DFT results

Formula & Symmetry & System & Theory & Result \\
\hline
Ta4WN5 & P-6m2 & - & DFT (LDA) & energy of formation -1.35 eV/atom \\
chalcopyrite MgSiP2 & I-42d & - & DFT (r2SCAN) & lowest optical phonon at the zone centre (negative if imaginary) 133.2 cm⁻¹; mean lattice thermal conductivity at 300 K 26.93 W/(m K); lattice thermal conductivity across the c axis at 300 K 26.95 W/(m K); lattice thermal conductivity along the c axis at 300 K 26.90 W/(m K); mean lattice thermal conductivity at 300 K with a single isotope of each element 27.59 W/(m K) \\
Mg1 S1 Se2 Zn2 & Cm, No. 8 & - & DFT (PBEsol) & static permittivity 8.9 \\
Cr1 Mo2 W1 & F$\bar{4}$3m, No. 216 & (001) biaxial strain, ε = -2.25% & DFT (PBEsol) & theoretical band gap 0.00 eV \\